transition-state theory on RPBE with PBEsol's prefactor run on single Cu adatom at a close-packed step on Cu(100) with 50% Ru in the edge row, at every other site (remark: the same calculation in r2SCAN+rVV10 missed its lab check on barriers; the added element's arrangement is assumed; the prefactor is assumed, and may be tenfold off) finished: step-edge exchange rate per path for adatom descent at 25 °C = 360000 s⁻¹, step-edge exchange rate per path for adatom descent at 100 °C = 9.3e+06 s⁻¹, step-edge exchange rate per path for adatom descent at 250 °C = 3.8e+08 s⁻¹, step-edge exchange rate per path for adatom descent at 400 °C = 2.9e+09 s⁻¹
transition-state theory on RPBE run on isolated Ag(ads) at step B (triangular microfacet) of Co(0001) (remark: the same calculation in r2SCAN+rVV10 missed its lab check on barriers; the prefactor is assumed, and may be tenfold off) finished: step-edge exchange rate per path for adatom descent at 25 °C = 0.47 s⁻¹, step-edge exchange rate per path for adatom descent at 100 °C = 140 s⁻¹, step-edge exchange rate per path for adatom descent at 250 °C = 89000 s⁻¹, step-edge exchange rate per path for adatom descent at 400 °C = 3.2e+06 s⁻¹